PdRb2I5 (P4/mmm, No. 123)
functional: r²SCAN+rVV10
ΔHf: -1.0 eV atom⁻¹

Fe3Sr3O8 (Cmmm, No. 65)
functional: r2SCAN
ΔHf: -2.3 eV atom⁻¹